First-principles data

formula & space group & functional & result \\
\hline
Zr6C2N & P42/mnm & DFT-r2SCAN & mean Zr Bader volume 17.7 Å^3; mean C Bader volume 15.9 Å^3; mean N Bader volume 13.1 Å^3 \\
MnCdTl$_{2}$Cl$_{6}$ & No. 148 & r²SCAN+U+rVV10 & mean Tl Bader volume 31.0 Å^3; mean Cd Bader volume 15.3 Å^3; mean Mn Bader volume 10.9 Å^3; mean Cl Bader volume 28.2 Å^3 \\
Zr$_{5}$P$_{2}$Te$_{4}$ & No. 166 & r²SCAN+rVV10 & mean Zr Bader volume 14.9 Å^3; mean P Bader volume 24.0 Å^3; mean Te Bader volume 34.2 Å^3 \\
LaP$_{7}$ & No. 14 & DFT-r2SCAN & mean La Bader volume 22.1 Å^3; mean P Bader volume 20.5 Å^3 \\